SiH2Cl2/C54-TiSi2(001) adsorption system with a bare substrate, adsorbed without dissociation, 0.64/nm²; rev-vdW-DF2 (remark: may include a relaxation of the slab itself; the thin slab distorts; the surface is metastable, as it has a lower form; at best metastable, as a reacted form is lower in r2SCAN+rVV10); length of the shortest adsorbate-to-surface Si-Ti bond 2.58 Å